DFT results

Formula  System  Theory  Remark  Result
amorphous-phase InGaZnO4  Zn atom (bonded to 4 O; 3.58 Å from the defect) at an O vacancy holding one H (charge +1; as H on metal; the missing O was bonded to 1 Ga and 2 Zn; nearest metals Ga at 1.7 Å, Zn at 2.2 Å, Zn at 2.3 Å, Ga at 3.2 Å and Ga at 3.4 Å)  r2SCAN  such values missed their lab check; a learned potential made the glass  quadrupole coupling C_Q of ⁶⁷Zn 31.4 MHz; field-gradient asymmetry η 0.26
amorphous In-Ga-Zn oxide (In:Ga:Zn = 2:1:1)  Zn atom (bonded to 4 O at 1.90 to 2.00 Å), defect-free, quenched sample 1  HSE06 on r2SCAN geometries  such values missed their lab check; a learned potential made the glass  quadrupole coupling C_Q of ⁶⁷Zn 13.9 MHz
a-InGaZnO (In:Ga:Zn = 3:1:2)  Zn atom (bonded to 5 O; 3.74 Å from the defect) at an O vacancy holding one H (charge +1; as H on metal; the missing O was bonded to 2 In, 1 Ga and 1 Zn; nearest metals In at 2.0 Å, In at 2.2 Å, Ga at 2.3 Å, Zn at 2.9 Å and Ga at 3.3 Å)  r2SCAN  such values missed their lab check; a learned potential made the glass  quadrupole coupling C_Q of ⁶⁷Zn 13.7 MHz; field-gradient asymmetry η 0.54
a-InGaZnO (In:Ga:Zn = 1:3:2)  Zn atom (bonded to 4 O; 3.29 Å from the defect) at an O vacancy (charge 0; the missing O was bonded to 3 Ga; nearest metals Ga at 1.4 Å, Ga at 1.6 Å, Ga at 3.3 Å, Zn at 3.3 Å and Zn at 3.3 Å)  r2SCAN  such values missed their lab check; a learned potential made the glass; the sign means little, as η is near 1  quadrupole coupling C_Q of ⁶⁷Zn 24.1 MHz; field-gradient asymmetry η 0.93
amorphous Ga-Zn mixed oxide with a molar Ga-to-Zn ratio of 1:1  Zn atom (bonded to 4 O; 3.46 Å from the defect) at an O vacancy holding one H (charge -1; as H on metal; the missing O was bonded to 2 Ga and 1 Zn; nearest metals Ga at 1.9 Å, Zn at 1.9 Å, Ga at 2.4 Å, Zn at 3.2 Å and Ga at 3.3 Å)  HSE06 on r2SCAN geometries  such values missed their lab check; a learned potential made the glass; metals trap two of the electrons, and in HSE06 such forms are almost never as stable as charge +1  quadrupole coupling C_Q of ⁶⁷Zn -14.6 MHz
a-InGaZnO (In:Ga:Zn = 1:1:4)  Zn atom (bonded to 4 O; 3.68 Å from the defect) at an O vacancy holding two H (charge 0; as two H on metals; the missing O was bonded to 1 In and 3 Zn; nearest metals Zn at 1.9 Å, Zn at 2.1 Å, Zn at 2.3 Å, In at 2.6 Å and Zn at 3.1 Å)  r2SCAN  such values missed their lab check; a learned potential made the glass; the sign means little, as η is near 1  quadrupole coupling C_Q of ⁶⁷Zn -18.7 MHz; field-gradient asymmetry η 0.98
amorphous Ga-Zn mixed oxide with a molar Ga-to-Zn ratio of 1:2  Zn atom (bonded to 4 O; to 5 O without the defect; 2.23 Å from the defect) at an O vacancy (charge 0; the missing O was bonded to 1 Ga and 2 Zn; nearest metals Zn at 1.4 Å, Ga at 1.5 Å, Zn at 2.2 Å, Ga at 3.2 Å and Ga at 3.5 Å)  HSE06 on r2SCAN geometries  such values missed their lab check; a learned potential made the glass  quadrupole coupling C_Q of ⁶⁷Zn 47.4 MHz
a-InGaZnO (In:Ga:Zn = 1:3:6)  Zn atom (bonded to 4 O; 3.69 Å from the defect) at interstitial H (charge -1; as a hydroxyl; nearest metals Zn at 2.4 Å, Zn at 2.5 Å, Ga at 2.8 Å, Ga at 2.9 Å and Zn at 2.9 Å)  HSE06 on r2SCAN geometries  such values missed their lab check; a learned potential made the glass; it may ionize in a larger cell; metals trap two of the electrons, and in HSE06 such forms are almost never as stable as charge +1; the sign means little, as η is near 1  quadrupole coupling C_Q of ⁶⁷Zn 17.4 MHz